Simulation summary

Crystal & Symmetry & System & Theory & Remark & Result \\
\hline
amorphous Ga-Zn mixed oxide with a molar Ga-to-Zn ratio of 5:1 & - & O atom (bonded to 3 Ga; 3.53 Å from the defect) at interstitial H (charge +1; as a hydroxyl; nearest metals Ga at 2.4 Å, Ga at 2.5 Å, Ga at 2.7 Å, Ga at 3.1 Å and Ga at 3.4 Å) & HSE06 on r2SCAN geometries & such values missed their lab check; a learned potential made the glass; includes a lasting rearrangement of the glass & nuclear quadrupole coupling constant C_Q of ¹⁷O 6.81 MHz \\
amorphous In2O3 & - & O atom (of a hydroxyl; neighbours In at 2.28 Å (which has 7 O), In at 2.35 Å (6 O), In at 2.58 Å (4 O); H at 0.967 Å; 0.97 Å from the defect) at interstitial H (charge -1; as a hydroxyl; nearest metals In at 2.6 Å, In at 2.7 Å, In at 2.7 Å, In at 2.9 Å and In at 2.9 Å) & HSE06 ΔSCF on r2SCAN geometries & a learned potential made the glass; metals trap two of the electrons, and in HSE06 such forms are almost never as stable as charge +1; includes a lasting rearrangement of the glass; without the cell's charged background, about 0.2 eV higher per unit of positive charge & ΔEB(O 1s) with respect to the pristine-film O average 0.73 eV \\
bare 4H-SiC(11-20) & - & etch step F2(g) → F (on 1 C) + F (on 1 Si) (F2 breaking its F-F bond), 1.07 nm² cell & r2SCAN+rVV10 & not checked against measurements & reaction energy relative to the separated reactants -6.98 eV \\
monoclinic HfO2 & #14 & strontium incorporated on the hafnium sublattice neighboring niobium incorporated on the hafnium sublattice, charge -2, spin 1/2, about C1 symmetry, nucleus: Hf with 7 O at 2.07 to 2.26 Å, 3.43 Å from the atom with the most spin & DD-PBE0 on HSE06 geometries & hardly checked against measurements for such a metal; the isotropic part lacks core polarization & A_iso(¹⁷⁷Hf) 5.65 MHz; axial part (A∥ − A_iso)/2 of the ¹⁷⁷Hf hyperfine tensor 0.18 MHz \\
AlN & - & zirconium incorporated on the aluminum sublattice neighboring carbon incorporated on the nitrogen sublattice, charge -1, spin 1/2, about Cs symmetry, nucleus: Al with 1 C at 1.91 Å and 3 N at 1.91 to 1.93 Å, 3.29 Å from the atom with the most spin & PBEsol on HSE06 geometries & - & aluminum-27 nuclear quadrupole coupling eQV_zz/h -8.56 MHz; atomic spin population (Voronoi partitioning) 0.010 electrons \\
α-cristobalite SiO2(101) with a single-silanol density of 4.9 nm⁻² & - & band of the bend of OH bonded to Ru and Si (mixed with the rock of CH3 bonded to C; one mode per cell) at the reacting site after the step O-H* + Ru(EtCp)(dmpd) → O-Ru(dmpd)* + EtCpH (dmpd = 2,4-dimethylpentadienyl), 1.6 nm² cell & r2SCAN+rVV10 & not checked against measurements; the product may have lower forms & IR intensity per cell with the field normal to the surface 0.1 km/mol \\
Cl-passivated Si0.5Ge0.5(100)-2×1 (1 Cl/dimer atom) at an added O coverage of 6.5 atoms nm⁻² & - & 1.23 nm² cell & r2SCAN+rVV10 & a rebuilt layer, which a real surface needn't reach; one random arrangement of the alloy; this method missed its lab check on level shifts & ΔE_vac vs. the unmodified surface (referenced to the potential deep in the slab) -0.60 eV \\
loss of one H atom from adsorbed CH3CH2I to the Ru(0001) surface, leaving CH3CHI* and H*, at a CH2CHCHCH2 precoverage of 2.0 per nm² & - & 1.02 nm² cell & optB88-vdW//rev-vdW-DF2 & the same calculation in rev-vdW-DF2 missed its lab check on clean surfaces' barriers; an adsorbed state may be short-lived; only an estimate, as no saddle converged; further bonds break past the saddle; the top lies below the separated reactants or products & transition-state energy relative to the separately adsorbed products -0.82 eV \\